| Crystal | Symmetry | Method | Result |
|---|---|---|---|
| MgPd6Al | P4/mmm | HSE06 hybrid DFT | cell volume per atom 14.9 Å^3/atom |
| C15 PuNi₂ | - | PBEsol+SOC | electronic density of states near the Fermi level (within about 0.2 eV) 2.029 states/eV per atom; maximum site-projected spin moment 4.352 μB; magnitude of the largest atomic orbital magnetic moment 2.267 μB |